Simulation summary

Compound	Case	Theory	Remark	Ionization energy averaged over both surfaces [eV]	Eea averaged over the two sides [eV]	Calculated electronic band gap (counting any surface states) [eV]
slab model of the monoclinic Hf0.5Zr0.5O2 (010) surface (P21/c, free-standing, 6 cation layers)	cations ordered in alternating Hf and Zr planes, 2 H2O per surface, in-plane cell area 27 Å²	one-shot HSE06 on r2SCAN+rVV10 orbitals and geometries	not checked against measurements; sensitive to the arrangement of H; the k-mesh can miss a band edge	6.82	1.23	5.59
slab model of the monoclinic HfO2 (011) surface (P21/c, free-standing, 8 cation layers)	relaxed in-plane lattice parameters, as-cut surface areas, clean surfaces	r2SCAN+rVV10	not checked against measurements; the k-mesh can miss a band edge	6.42	1.88	4.53